formula & system & functional & remark & bulk modulus (Voigt–Reuss–Hill average) [GPa] & shear modulus (Voigt–Reuss–Hill average) [GPa] \\
\hline
Pca2₁ HfO$_2$ with Mg on 3.12% and Ta on 6.25% of the cation sites & relaxed lattice parameters and positions (zero stress), one Hf$_{29}$Ta$_2$MgO$_{64}$ SQS, no configurational averaging & DFT (LDA) & not checked against measurements & 232 & 118 \\